Simulation summary

Within DFT-r2SCAN, the (V_O–W_Hf) defect complex in monoclinic HfO2 (4-fold Hf-coordinated O site, mean distance 2.20 Å, total magnetic moment 1 μB for q = +1 and 2 μB for q = 0) (remark: such values missed their lab check) is found to have a FWHM at 0 K of the luminescence from electron capture by a centre of charge +1 of 0.47 eV.
Within harmonic transition-state theory on optB88-vdW//rev-vdW-DF2, the reaction Ni(tmeda)Cl2* → Ni(tmeda)Cl* + Cl* on Ni/Si-terminated NiSi(111) precovered with 2.6 N(CH3)2 per nm² (1.54 nm² cell, tmeda: tetramethylethylenediamine) (remark: the same calculation in rev-vdW-DF2 missed its lab check on clean surfaces' barriers; an adsorbed state may be short-lived; the barrier may be too high, as the path starts above the reactants' lowest state; may be too fast, as any rise to the separated fragments isn't counted) is found to have a decadic logarithm of the forward rate coefficient in s⁻¹ at 200 °C of 6.6, a decadic logarithm of the forward rate coefficient in s⁻¹ at 300 °C of 7.7 and a decadic logarithm of the forward rate coefficient in s⁻¹ at 400 °C of 8.4.
Within r²SCAN ΔSCF on HSE06 geometries, an O atom (bonded to 3 Al at 1.77 to 1.94 Å; 5.1 Å from the defect's centre; 2.7 Å into the amorphous Al2O3 from the interface) at an O vacancy (charge 0; 4.3 Å into the amorphous Al2O3 from the interface) in a stack of Al2O3-covered Si(001) (remark: atoms' shifts narrowly missed their lab check; one small model of the interface) is found to have an O 1s CLS vs. mean BE inside defect-free a-Al2O3 of -0.39 eV.
Ga on Hf's site near the interface of amorphous HfO2 on amorphous InGaZn4O7 (2.1 Å into the amorphous HfO2 from interface 2, at a site bonded to 8 O) was studied in DFT-HSE06 (remark: one site in one model; involves a charge at which the stack's own anions bond to each other; this method missed its lab check), where its trap energy ET − EV for the +2/+1 transition, with respect to the a-InGaZn4O7 valence band equals 1.14 eV, its CTL (+2/+1) depth below the a-InGaZn4O7 CBM equals 1.34 eV, its trap energy ET − EV for the +2/+1 transition, with respect to the a-HfO2 valence band equals 1.10 eV, its CTL (+2/+1) depth below the a-HfO2 CBM equals 4.46 eV, its trap energy ET − EV for the +1/-1 transition, with respect to the a-InGaZn4O7 valence band equals 1.87 eV and its CTL (+1/-1) depth below the a-InGaZn4O7 CBM equals 0.60 eV.